Computed values

Mg2PN3 (space group Cmc21), N vacancy, site 8b at 0.14 0.2 0.55 / r2SCAN with HSE06 band edges (remark: further charges may be stable) / (2+/+) double donor level above the valence band 0.24 eV / (2+/+) double donor level below the conduction band 4.82 eV / (+/0) donor level above the valence band 3.29 eV / (+/0) donor level below the conduction band 1.78 eV / (0/−) acceptor level above the valence band 4.13 eV / (0/−) acceptor level below the conduction band 0.94 eV
scheelite-type WBaO4, Ta atom occupying a W lattice site / r2SCAN with HSE06 band edges (remark: further charges may be stable) / (0/−) acceptor level above the valence band 1.86 eV / (0/−) acceptor level below the conduction band 4.45 eV
NbMg2LaN4 (space group Pmn2_1), C atom occupying a N lattice site, 2a (0, 0.14, 0.53) / HSE06 hybrid DFT (remark: further charges may be stable) / (3+/0) transition level above the valence band 1.16 eV / (3+/0) transition level below the conduction band 2.34 eV / (0/−) acceptor level above the valence band 1.37 eV / (0/−) acceptor level below the conduction band 2.14 eV
monoclinic ZrO2, Ca atom occupying a Zr lattice site complexed with the F interstitial / r2SCAN meta-GGA (remark: Ca_Zr–F_i(-1) can rearrange into a lower defect; the host may rearrange around Ca_Zr–F_i(-1); Ca_Zr–F_i can rearrange into a lower defect) / (−/3−) transition level above the valence band 1.27 eV
BeAs2 (space group C2/c), As vacancy, site 4e at 0 0.07 0.25 / DD-RSH-CAM (remark: further charges may be stable) / (+/0) donor level above the valence band 0.41 eV / (+/0) donor level below the conduction band 0.59 eV
ordered Mg0.5Zn0.5S (space group P-4m2), H interstitial / HSE06 hybrid DFT / (+/−) transition level above the valence band 2.41 eV / (+/−) transition level below the conduction band 1.40 eV
SnCdAg2S4 (space group I-42m), missing Sn atom / r2SCAN+rVV10 with HSE06 band edges (remark: further charges may be stable) / (2+/0) transition level above the valence band 0.67 eV / (2+/0) transition level below the conduction band 0.65 eV
wurtzite AlN (space group P63mc), Ca on Al's site next to a vacancy of Al / HSE06 hybrid DFT (remark: the host may rearrange around Ca_Al–v_Al(0); the host may rearrange around Ca_Al–v_Al(-1); Ca_Al–v_Al can rearrange into a lower defect) / (0/−) acceptor level above the valence band 2.09 eV / (0/−) acceptor level below the conduction band 3.51 eV
Li6NBr3 (space group Ibca), Pm on Li's site, site 16f at 0.18 0.14 0.69 / DD-RSH-CAM (remark: 4f levels left out) / (2+/+) double donor level above the valence band 3.12 eV / (2+/+) double donor level below the conduction band 1.83 eV / (+/0) donor level above the valence band 3.92 eV / (+/0) donor level below the conduction band 1.03 eV / (0/−) acceptor level above the valence band 4.39 eV / (0/−) acceptor level below the conduction band 0.55 eV
Mg2Te2O7 (space group Cm), Cl atom occupying an O lattice site, 4b site (0.39, 0.19, 0.68) / r2SCAN with HSE06 band edges / (+/−) transition level above the valence band 2.38 eV / (+/−) transition level below the conduction band 2.11 eV
C2H10As2N2O4 (space group C2/c), Cl atom occupying an O lattice site / DD-RSH-CAM / (+/0) donor level above the valence band 3.13 eV / (+/0) donor level below the conduction band 3.49 eV / (0/−) acceptor level above the valence band 3.53 eV / (0/−) acceptor level below the conduction band 3.09 eV
LaCuHf2N4 (space group Cmcm), Hf on Cu's site / HSE06 hybrid DFT (remark: further charges may be stable) / (3+/2+) triple donor level above the valence band 0.97 eV / (3+/2+) triple donor level below the conduction band 0.03 eV / (2+/+) double donor level above the valence band 0.99 eV / (2+/+) double donor level below the conduction band 0.01 eV / (+/0) donor level above the valence band 1.01 eV / (+/0) donor level below the conduction band 0.00 eV